We ran binary-encounter-Bethe (BEB) theory on Hartree-Fock orbitals with an ωB97M-V threshold on gaseous SiF3(NHMe) (name: trifluoro(methylamino)silane) (remark: not checked against measurements) and found that its k_iz (Maxwellian, T_e = 2 eV) is 9.1e-17 m³/s, its k_iz (Maxwellian, T_e = 3 eV) is 8.3e-16 m³/s, its k_iz (Maxwellian, T_e = 5 eV) is 6.6e-15 m³/s and its k_iz (Maxwellian, T_e = 10 eV) is 4.4e-14 m³/s. When gaseous Ni(O2CH) (name: (formato)nickel) is calculated with binary-encounter-Bethe (BEB) theory on Hartree-Fock orbitals with an ωB97M-V threshold (remark: not checked against measurements; Hartree-Fock's electronic state may differ from DFT's), the k_iz (Maxwellian, T_e = 2 eV) is 1.2e-16 m³/s, the k_iz (Maxwellian, T_e = 3 eV) is 1e-15 m³/s, the k_iz (Maxwellian, T_e = 5 eV) is 7.2e-15 m³/s and the k_iz (Maxwellian, T_e = 10 eV) is 4.2e-14 m³/s.